Calculated properties

ωB97M-V//ωB97X-D3(BJ) gives Cl⁻ formation from gas-phase LaCl by electron attachment with loss of atomic La (remark: not checked against measurements; includes a large, rough spin-orbit shift; a ground state's spin is unsure; spin-contaminated; an atom's spin-orbit lowering may be too small) a thermochemical threshold at 0 K of 1.52 eV.

PBE0-D3(BJ)//ωB97X-D3(BJ) predicts that the gas-phase ion-pair formation e⁻ + CF2ClBr → CFClBr⁺ + F⁻ + e⁻ (remark: not checked against measurements) has a thermochemical threshold at 0 K of 9.61 eV.

PBE0-D3(BJ)//ωB97X-D3(BJ) gives the gas-phase dissociative electron attachment e⁻ + V(NEtMe)3 → V(NEtMe)2⁻ + NEtMe (remark: not checked against measurements) a thermochemical threshold at 0 K of 2.62 eV.

CCSD(T)//ωB97X-D3(BJ) predicts that the gas-phase dissociative electron attachment e⁻ + NiBr(NH2) → NiBr + NH2⁻ (remark: not checked against measurements) has a thermochemical threshold at 0 K of 2.40 eV.

B2GP-PLYP-D3(BJ)//ωB97X-D3(BJ) predicts that the gas-phase dissociative ionization e⁻ + GeH3(NMe2) → GeH2(NMe2)⁺ + H + 2 e⁻ (remark: not checked against measurements) has a thermochemical threshold at 0 K of 9.64 eV.

B2GP-PLYP-D3(BJ)//ωB97X-D3(BJ) gives the gas-phase dissociative electron attachment e⁻ + AsH2(iPr) → AsH(iPr)⁻ + H (remark: not checked against measurements) a thermochemical threshold at 0 K of 2.02 eV.

ωB97M-V//ωB97X-D3(BJ) predicts that dissociative electron attachment to gas-phase V(NH2) giving V⁻ + NH2 (remark: not checked against measurements) has a thermochemical threshold at 0 K of 2.87 eV.

ωB97M-V//ωB97X-D3(BJ) predicts that dissociative electron capture by gaseous SnH2Cl to give SnHCl⁻ and atomic hydrogen (remark: not checked against measurements) has a thermochemical threshold at 0 K of 0.19 eV.

PBE0-D3(BJ)//ωB97X-D3(BJ) gives the gas-phase ion-pair formation e⁻ + AlMeEt → AlMe⁺ + C2H5⁻ + e⁻ (remark: not checked against measurements) a thermochemical threshold at 0 K of 9.75 eV.

CCSD(T)//ωB97X-D3(BJ) predicts that H-atom loss on electron ionization of gaseous SbH2(SH) (products: SbH(SH)⁺ + H + 2 e⁻) (remark: not checked against measurements) has a thermochemical threshold at 0 K of 10.40 eV.

ωB97M-V//ωB97X-D3(BJ) predicts that the process WFCl4(g) + e⁻ → WCl4(g) + F⁺(g) + 2e⁻ (remark: not checked against measurements) has a thermochemical threshold at 0 K of 21.66 eV.

PBE0-D3(BJ)//ωB97X-D3(BJ) predicts that electron-impact dissociative attachment of CrO2Br2 gas forming CrO2Br and Br⁻ (remark: not checked against measurements; the double hybrid and the other functionals disagree) has a thermochemical threshold at 0 K of -0.89 eV.